{"compound": "Hf₃NbTc₂Ge₃", "space_group": "Amm2", "method": "GGA-PBEsol", "mean atomic volume [Å³ per atom]": 17}